Computed values

G0W0@ωB97X-D3(BJ)//ωB97X-D3(BJ) run on gaseous SbCl2(NEt2), name: dichloro(diethylamido)antimony (remark: not checked against measurements) finished: binding energy of occupied level 8, counted from the highest, with levels of like energy grouped = 13.2 eV, binding energy of occupied level 9, counted from the highest, with levels of like energy grouped = 13.3 eV, binding energy of occupied level 10, counted from the highest, with levels of like energy grouped = 13.8 eV, binding energy of occupied level 11, counted from the highest, with levels of like energy grouped = 14.5 eV, binding energy of occupied level 12, counted from the highest, with levels of like energy grouped = 14.6 eV, binding energy of occupied level 13, counted from the highest, with levels of like energy grouped = 14.9 eV
G0W0@ωB97X-D3(BJ)//ωB97X-D3(BJ) run on gaseous InF3(CO), name: carbonyltrifluoroindium (remark: not checked against measurements) finished: binding energy of occupied level 8, counted from the highest, with levels of like energy grouped = 26.3 eV, binding energy of occupied level 9, counted from the highest, with levels of like energy grouped = 35.3 eV, binding energy of occupied level 10, counted from the highest, with levels of like energy grouped = 37.9 eV
G0W0@ωB97X-D3(BJ)//ωB97X-D3(BJ) run on gaseous SiH3(vinyl), name: vinylsilane (remark: not checked against measurements) finished: binding energy of occupied level 8, counted from the highest, with levels of like energy grouped = 24.5 eV
G0W0@ωB97X-D3(BJ)//ωB97X-D3(BJ) run on gaseous Al(tBu), name: (tert-butyl)aluminium (remark: not checked against measurements) finished: binding energy of occupied level 8, counted from the highest, with levels of like energy grouped = 17.9 eV, binding energy of occupied level 9, counted from the highest, with levels of like energy grouped = 22.2 eV, binding energy of occupied level 10, counted from the highest, with levels of like energy grouped = 24.9 eV
G0W0@ωB97X-D3(BJ)//ωB97X-D3(BJ) run on gaseous ZnMePh, name: methyl(phenyl)zinc (remark: not checked against measurements) finished: binding energy of occupied level 8, counted from the highest, with levels of like energy grouped = 13.5 eV, binding energy of occupied level 9, counted from the highest, with levels of like energy grouped = 14.2 eV, binding energy of occupied level 10, counted from the highest, with levels of like energy grouped = 14.6 eV, binding energy of occupied level 11, counted from the highest, with levels of like energy grouped = 15.2 eV, binding energy of occupied level 12, counted from the highest, with levels of like energy grouped = 16.4 eV, binding energy of occupied level 13, counted from the highest, with levels of like energy grouped = 16.7 eV
G0W0@ωB97X-D3(BJ)//ωB97X-D3(BJ) run on gaseous SnH3(NCO), name: trihydrido(isocyanato)tin (remark: not checked against measurements) finished: binding energy of occupied level 8, counted from the highest, with levels of like energy grouped = 33.4 eV
G0W0@ωB97X-D3(BJ)//ωB97X-D3(BJ) run on gaseous SbH2(NEtMe), name: (ethylmethylamido)dihydridoantimony (remark: not checked against measurements) finished: binding energy of occupied level 8, counted from the highest, with levels of like energy grouped = 14.8 eV, binding energy of occupied level 9, counted from the highest, with levels of like energy grouped = 15.7 eV, binding energy of occupied level 10, counted from the highest, with levels of like energy grouped = 15.9 eV, binding energy of occupied level 11, counted from the highest, with levels of like energy grouped = 18.0 eV, binding energy of occupied level 12, counted from the highest, with levels of like energy grouped = 19.7 eV, binding energy of occupied level 13, counted from the highest, with levels of like energy grouped = 21.8 eV
G0W0@ωB97X-D3(BJ)//ωB97X-D3(BJ) run on gaseous Sn(CH2Ph)Cl3, name: (benzyl)trichlorotin (remark: not checked against measurements) finished: binding energy of occupied level 8, counted from the highest, with levels of like energy grouped = 13.5 eV, binding energy of occupied level 9, counted from the highest, with levels of like energy grouped = 13.7 eV, binding energy of occupied level 10, counted from the highest, with levels of like energy grouped = 14.5 eV, binding energy of occupied level 11, counted from the highest, with levels of like energy grouped = 14.8 eV, binding energy of occupied level 12, counted from the highest, with levels of like energy grouped = 16.0 eV, binding energy of occupied level 13, counted from the highest, with levels of like energy grouped = 16.8 eV
G0W0@ωB97X-D3(BJ)//ωB97X-D3(BJ) run on gaseous InCl(PH3), name: chloro(phosphine)indium (remark: not checked against measurements) finished: binding energy of occupied level 8, counted from the highest, with levels of like energy grouped = 23.1 eV, binding energy of occupied level 9, counted from the highest, with levels of like energy grouped = 24.2 eV, binding energy of occupied level 10, counted from the highest, with levels of like energy grouped = 24.5 eV
G0W0@ωB97X-D3(BJ)//ωB97X-D3(BJ) run on gaseous Se(OH)2, name: dihydroxoselenium (remark: not checked against measurements) finished: binding energy of occupied level 8, counted from the highest, with levels of like energy grouped = 22.4 eV, binding energy of occupied level 9, counted from the highest, with levels of like energy grouped = 31.5 eV, binding energy of occupied level 10, counted from the highest, with levels of like energy grouped = 32.3 eV
G0W0@ωB97X-D3(BJ)//ωB97X-D3(BJ) run on gaseous N2F4, name: tetrafluorohydrazine (remark: not checked against measurements) finished: binding energy of occupied level 8, counted from the highest, with levels of like energy grouped = 21.2 eV, binding energy of occupied level 9, counted from the highest, with levels of like energy grouped = 21.8 eV, binding energy of occupied level 10, counted from the highest, with levels of like energy grouped = 25.4 eV, binding energy of occupied level 11, counted from the highest, with levels of like energy grouped = 30.3 eV, binding energy of occupied level 12, counted from the highest, with levels of like energy grouped = 39.2 eV, binding energy of occupied level 14, counted from the highest, with levels of like energy grouped = 41.1 eV
G0W0@ωB97X-D3(BJ)//ωB97X-D3(BJ) run on gaseous In(SiCl3)Cl2, name: dichloro(trichlorosilyl)indium (remark: not checked against measurements) finished: binding energy of occupied level 8, counted from the highest, with levels of like energy grouped = 15.2 eV, binding energy of occupied level 9, counted from the highest, with levels of like energy grouped = 18.3 eV, binding energy of occupied level 10, counted from the highest, with levels of like energy grouped = 23.9 eV, binding energy of occupied level 11, counted from the highest, with levels of like energy grouped = 24.5 eV, binding energy of occupied level 12, counted from the highest, with levels of like energy grouped = 25.9 eV, binding energy of occupied level 13, counted from the highest, with levels of like energy grouped = 26.0 eV
G0W0@ωB97X-D3(BJ)//ωB97X-D3(BJ) run on gaseous InBr3(thf), name: tribromo(tetrahydrofuran)indium (remark: not checked against measurements) finished: binding energy of occupied level 8, counted from the highest, with levels of like energy grouped = 13.4 eV, binding energy of occupied level 9, counted from the highest, with levels of like energy grouped = 13.7 eV, binding energy of occupied level 10, counted from the highest, with levels of like energy grouped = 14.6 eV, binding energy of occupied level 11, counted from the highest, with levels of like energy grouped = 15.4 eV, binding energy of occupied level 12, counted from the highest, with levels of like energy grouped = 16.1 eV, binding energy of occupied level 13, counted from the highest, with levels of like energy grouped = 16.2 eV
G0W0@ωB97X-D3(BJ)//ωB97X-D3(BJ) run on gaseous SnCl2Br2, name: dibromodichlorotin (remark: not checked against measurements) finished: binding energy of occupied level 8, counted from the highest, with levels of like energy grouped = 17.3 eV, binding energy of occupied level 9, counted from the highest, with levels of like energy grouped = 24.8 eV, binding energy of occupied level 10, counted from the highest, with levels of like energy grouped = 25.3 eV, binding energy of occupied level 11, counted from the highest, with levels of like energy grouped = 25.9 eV
G0W0@ωB97X-D3(BJ)//ωB97X-D3(BJ) run on gaseous SnH2(NH2)2, name: diamidodihydridotin (remark: not checked against measurements) finished: binding energy of occupied level 8, counted from the highest, with levels of like energy grouped = 26.1 eV
G0W0@ωB97X-D3(BJ)//ωB97X-D3(BJ) run on gaseous Ga(OMe)3, name: trimethoxogallium (remark: not checked against measurements) finished: binding energy of occupied level 8, counted from the highest, with levels of like energy grouped = 15.9 eV, binding energy of occupied level 9, counted from the highest, with levels of like energy grouped = 17.0 eV, binding energy of occupied level 10, counted from the highest, with levels of like energy grouped = 21.9 eV, binding energy of occupied level 11, counted from the highest, with levels of like energy grouped = 22.1 eV, binding energy of occupied level 12, counted from the highest, with levels of like energy grouped = 26.7 eV, binding energy of occupied level 13, counted from the highest, with levels of like energy grouped = 30.6 eV